- Zr3CoPtNiAl3 in P3, neutral Co interstitial, 27-atom cell: r2SCAN (remark: doubtful: the average over energy may be far from the value at the Fermi level itself, and can even change the other way) D(E) averaged from about 0.4 eV below to about 0.4 eV above EF 0.508 states/eV per atom